Simulation summary

| compound | symmetry | theory | result |
|---|---|---|---|
| Al4 Ni1 Pt1 Ru2 | #99 | r²SCAN | mean atomic volume 13.2 Å^3/atom |
| Co3Pd8 | C2/m | SOGGA | electronic density of states near the Fermi level (within about 0.4 eV) 1.245 states/eV per atom; degree of spin polarisation around E_F -53.61 %; largest on-site spin moment 2.037 μ_B |